First-principles data

Na4CuPdF8 (No. 2) by GGA-PBEsol (remark: doubtful: the cell and its end members may not have kept one structure) → alloy formation enthalpy from the P21/c parent compounds Na2CuF4 and Na2PdF4 18.68 meV atom⁻¹